Calculated properties

- HoCuIn (P6̄2m, No. 189): r²SCAN elastic constant (C11) 147 GPa, elastic constant (C12) 40.9 GPa, elastic constant (C13) 74.9 GPa, elastic constant (C33) 102 GPa, elastic constant (C44) 70.1 GPa
- Y3Pd4Al7 (C2/m): r²SCAN elastic constant (C46) 1.0 GPa